Computed values

rev-vdW-DF2//r2SCAN+rVV10 predicts that the reaction [C6H5FN]* + Ru(tmm)(CO)3 → [C6H5FN]Ru(tmm)(CO)2* + CO (Ru(tmm)(CO)3 = tricarbonyl(trimethylenemethane)ruthenium) at a full inhibitor layer of FC6H4NH2 (bound by FC6H4NH2 → C6H5NF* + ½ H2; 2.5 per nm²), less one molecule per cell, on bare Ru(0001) surface (1.57 nm² cell) (remark: not checked against measurements) has a ΔE, separated reactants → adsorbed products of -0.91 eV and a ΔE$_{rxn}$ (separated reactants → separated products) of 0.85 eV. r2SCAN+rVV10 gives the reaction O-H* + GaCl3 → O-GaCl2* + HCl at a full inhibitor layer of (dimethylamino)trimethylsilane (bound by SiMe3(NMe2) + H* → SiC3H9* + C2H7N; 2.5 per nm²), less one molecule per cell, on non-crystalline HfO$_{2}$ with 6.7 surface OH groups per square nanometer (1.19 nm² cell) (remark: not checked against measurements; one patch of a glass that a learned potential made) a ΔE, separated reactants → adsorbed products of -1.75 eV and a ΔE$_{rxn}$ (separated reactants → separated products) of -1.34 eV. r2SCAN+rVV10 predicts that the reaction OMe* + RuO4 → RuO4(OMe)* (bound by one of its O in the place of that OMe) on alpha-cristobalite SiO$_{2}$(101) with 4.9 surface OCH$_{3}$ sites/nm² (1.63 nm² cell) (remark: not checked against measurements) has a ΔE, separated reactants → adsorbed products of 0.53 eV. HSE06-D3(BJ)//r2SCAN+rVV10 predicts that the reaction [C6H6N]* + WOCl4 → Cl* + [C6H6N]WOCl3 at a full inhibitor layer of aniline (bound by aniline + OH* → C6H6N* + H2O; 4.5 per nm²) on non-crystalline Al$_{2}$O$_{3}$ with 7.2 surface OH groups per square nanometer (1.11 nm² cell) (remark: not checked against measurements; one patch of a glass that a learned potential made; the slab has a lower form) has a ΔE$_{rxn}$ (separated reactants → separated products) of -0.31 eV.